Within MS2, HfTi2ZrO8 in P422 is found to have an E_f of -3.4 eV per atom.